Q: What does optB88-vdW give for a 2D sheet of Sn2ZrPtTe2S2Se4 (remark: doubtful: it includes the strain energy of another functional's geometry)?
A: The energy of mixing from SnPtTeSSe2 and SnZrTeSSe2 as such sheets is 19.87 meV/atom.

Task: estimate the PBE result for a (001)-oriented surface of orthorhombic palladium monogermanide (9.3 Å thick) (remark: doubtful: it includes the strain energy of another functional's geometry).
Answer: surface energy 1.19 J/m²